crystal, symmetry, system, theory, remark, result
wurtzite AlN, P63mc, "Zr on Al's site, net spin 0 μB at charge +1 and 1 μB at charge 0", HSE, such values missed their lab check, "E_rel (q = +1, from the q = 0 geometry) 0.81 eV; S (q = +1, from the q = 0 geometry) 16; effective vibrational energy ħΩ of the charge +1 state along the +1/0 configuration coordinate 41 meV; E_rel (q = 0, from the q = +1 geometry) 0.76 eV; S (q = 0, from the q = +1 geometry) 16; effective vibrational energy ħΩ of the charge 0 state along the +1/0 configuration coordinate 39 meV"
α-quartz silica, -, "hydrogen–carbon defect pair (H_{i}–C_{O}), total magnetic moment 0 μB for q = +1 and 1 μB for q = 0", HISS, such values missed their lab check, "E_rel (q = +1, from the q = 0 geometry) 1.16 eV; S (q = +1, from the q = 0 geometry) 21; effective vibrational energy ħΩ of the charge +1 state along the +1/0 configuration coordinate 46 meV; E_rel (q = 0, from the q = +1 geometry) 1.22 eV; S (q = 0, from the q = +1 geometry) 20; effective vibrational energy ħΩ of the charge 0 state along the +1/0 configuration coordinate 50 meV"
diamond cubic silicon, Fd-3m, "tin-vacancy complex (V_{Si}–Sn_{Si}), total magnetic moment 2 μB for q = 0 and 1 μB for q = -1", r²SCAN, it has rearranged away from the named sites; the spin is unsure; such values missed their lab check, "E_rel (q = 0, from the q = -1 geometry) 0.03 eV; S (q = 0, from the q = -1 geometry) 1.2; effective vibrational energy ħΩ of the charge 0 state along the 0/-1 configuration coordinate 27 meV; E_rel (q = -1, from the q = 0 geometry) 0.03 eV; S (q = -1, from the q = 0 geometry) 1.2; effective vibrational energy ħΩ of the charge -1 state along the 0/-1 configuration coordinate 28 meV"
β-silicon nitride, -, "oxygen substitutional on nitrogen, N site with 3 Si ligands, mean bond length 1.73 Å, net spin moment 0 μB when the charge is +1 and 1 μB when it is 0", DD-r²SCAN, one charge is never the lowest (negative U); from an extrapolated curve; such values missed their lab check, "E_rel (q = 0, from the q = +1 geometry) 3.04 eV"
4H-silicon carbide, -, "tungsten interstitial defect, total magnetic moment 1 μB for q = +1 and 0 μB for q = 0", DD-r²SCAN, such values missed their lab check, "E_rel (q = +1, from the q = 0 geometry) 0.45 eV; S (q = +1, from the q = 0 geometry) 11; effective vibrational energy ħΩ of the charge +1 state along the +1/0 configuration coordinate 37 meV; E_rel (q = 0, from the q = +1 geometry) 0.43 eV; S (q = 0, from the q = +1 geometry) 8.7; effective vibrational energy ħΩ of the charge 0 state along the +1/0 configuration coordinate 42 meV"
monoclinic HfO2, P21/c, "Ta on Hf's site, net spin 0 μB at charge +1 and 1 μB at charge 0", HISS, such values missed their lab check, "E_rel (q = +1, from the q = 0 geometry) 0.97 eV; S (q = +1, from the q = 0 geometry) 15; effective vibrational energy ħΩ of the charge +1 state along the +1/0 configuration coordinate 58 meV; E_rel (q = 0, from the q = +1 geometry) 0.96 eV; S (q = 0, from the q = +1 geometry) 16; effective vibrational energy ħΩ of the charge 0 state along the +1/0 configuration coordinate 56 meV"
α-gallium nitride, -, "antimony substitutional on gallium, total magnetic moment 0 μB for q = +2 and 1 μB for q = +1", HSE, such values missed their lab check, "E_rel (q = +2, from the q = +1 geometry) 0.85 eV; S (q = +2, from the q = +1 geometry) 15; effective vibrational energy ħΩ of the charge +2 state along the +2/+1 configuration coordinate 51 meV; effective vibrational energy ħΩ of the charge +1 state along the +2/+1 configuration coordinate 42 meV; PL FWHM (0 K, hole capture, initial charge +1) 0.52 eV"
IGZO (InGaZnO4), P2/m, "vacancy–lithium defect pair (V_{In}–Li_{Zn}), cation-ordered structure, In site coordinated by 6 O, average distance 2.19 Å, total magnetic moment 2 μB for q = -2 and 1 μB for q = -3", DD-r²SCAN, one charge is never the lowest (negative U); the pair isn't bound at some charges; such values missed their lab check, "E_rel (q = -2, from the q = -3 geometry) 1.17 eV; S (q = -2, from the q = -3 geometry) 37; effective vibrational energy ħΩ of the charge -2 state along the -2/-3 configuration coordinate 28 meV; E_rel (q = -3, from the q = -2 geometry) 1.30 eV; S (q = -3, from the q = -2 geometry) 36; effective vibrational energy ħΩ of the charge -3 state along the -2/-3 configuration coordinate 33 meV"
corundum (alumina), -, "cobalt interstitial defect, total magnetic moment 2 μB for q = +3 and 3 μB for q = +2, metastable configuration at q = +3", HSE, a lower electronic state was found; such values missed their lab check, "E_rel (q = +3, from the q = +2 geometry) 1.33 eV; S (q = +3, from the q = +2 geometry) 17; effective vibrational energy ħΩ of the charge +3 state along the +3/+2 configuration coordinate 73 meV; E_rel (q = +2, from the q = +3 geometry) 1.49 eV; S (q = +2, from the q = +3 geometry) 18; effective vibrational energy ħΩ of the charge +2 state along the +3/+2 configuration coordinate 74 meV"
monoclinic gallium oxide, -, "arsenic substitutional on oxygen, O site type: 3 × Ga at mean 1.87 Å, spin polarization 0 μB at q = +1 and 1 μB at q = 0, metastable minimum used for q = 0", HSE, one charge is never the lowest (negative U); such values missed their lab check, "E_rel (q = +1, from the q = 0 geometry) 1.76 eV; S (q = +1, from the q = 0 geometry) 33; effective vibrational energy ħΩ of the charge +1 state along the +1/0 configuration coordinate 50 meV; effective vibrational energy ħΩ of the charge 0 state along the +1/0 configuration coordinate 31 meV"
ordered Hf0.5Zr0.5O2, Pc, "copper substitutional on hafnium, total magnetic moment 1 μB for q = -2 and 0 μB for q = -3", HISS, such values missed their lab check, "E_rel (q = -2, from the q = -3 geometry) 1.21 eV; S (q = -2, from the q = -3 geometry) 29; effective vibrational energy ħΩ of the charge -2 state along the -2/-3 configuration coordinate 37 meV; E_rel (q = -3, from the q = -2 geometry) 1.17 eV; S (q = -3, from the q = -2 geometry) 31; effective vibrational energy ħΩ of the charge -3 state along the -2/-3 configuration coordinate 32 meV"